Calculated properties

With DFT-r2SCAN, we obtain for O vacancy with added F near the amorphous HfO2/amorphous InGa3Zn2O8 interface (at a depth of 1.0 Å in amorphous HfO2 from interface 1) (remark: one site in one model; shallow levels aren't counted; includes a wider rearrangement of the stack) an only stable charge state within the gap of amorphous InGa3Zn2O8 of 1 e. Calculations on Al on Ga's site with added H near the interface of amorphous Al2O3 on amorphous InGa3Zn2O8 (2.1 Å into the amorphous InGa3Zn2O8 from interface 1) with HISS (remark: one site in one model; shallow levels aren't counted) yield an only stable charge state within the gap of amorphous InGa3Zn2O8 of 1 e.